DFT results

1. B1 LaSb: r2SCAN N(E) within ~0.2 eV of EF 0.092 states/eV per atom
2. orthorhombic WMoIrCoCu4 (#38): PET-OMat-S (machine-learned potential) ΔEf 0.2 eV atom⁻¹
3. CdHgZnS3 (P3m1): PET-MAD-S 1.6 (machine-learned potential) compression modulus 61 GPa
4. zinc blende BP, (110) facet, 20.8 Å film: PBE (remark: doubtful: it includes the strain energy of another functional's geometry) E_surf 2.0 J/m^2
5. InGaSb2 (P3m1), (11-20) surface, 4.5 Å film: PBE E_vac − E_CBM 3.7 eV
6. trigonal WSSe (#164), 2D sheet, 4 layers: PBE ionisation energy 4.4 eV
7. hexagonal sodium gold telluride NaAuTe (#194), (11-20) facet, 9.4 Å film: PBE nearest-neighbor distance averaged over all atoms 2.781 Å, z_max − z_min of the slab's atomic positions 7.915 Å, closest atom–atom distance 2.619 Å
8. Ta3V (P2/m), neutral Ta vacancy (14-fold site), under -0.8% of biaxial strain in the (001) plane ({211} on the underlying cubic axes), 32-atom cell: PBEsol average outward displacement of the defect's nearest neighbors -0.048 Å, max. displacement of host atoms 0.294 Å
9. monoclinic Ru-Co-Ni compound RuCoNi (#11): MACE-MPA-0 (machine-learned potential) ΔEf 0.1 eV atom⁻¹
10. rutile VO2 (P42/mnm), (100) surface, 9.1 Å film: PBE+U (remark: doubtful: it includes the strain energy of another functional's geometry) E_surf 0.7 J/m^2
11. hexagonal Ti3Pt3GeSi2 (#189): PBE ΔEf -0.9 eV atom⁻¹
12. trigonal Zn3Si2GeP6 (#157): r2SCAN ΔEf -0.2 eV atom⁻¹
13. monoclinic indium gallium aluminum nitride InGa4AlN6 (#8), (010) facet, 4.9 Å film: r2SCAN+D3(BJ)-ATM E_vac − E_CBM 4.3 eV
14. GaN, (10-10) film, about 8 Å thick: PBE E_vac − E_CBM 4.0 eV
15. monoclinic WMoS3Se (#8), 2D sheet, 3 layers: r2SCAN+D3(BJ) (remark: doubtful) ionisation energy 5.8 eV
16. orthorhombic iridium niobium vanadium oxide Ir2NbVO8 (#47), substitutional Cl on the O site (Cl_O) (next to 1 Ir and 2 Nb), 1 in 16: LDA (remark: doubtful: it includes the strain energy of another functional's geometry) ΔE_sub 3.9 eV